DFT results

Compound	Symmetry	Theory	Volume per atom [Å³ per atom]
LaPtAl₄	Cmcm	DFT (r2SCAN)	19.6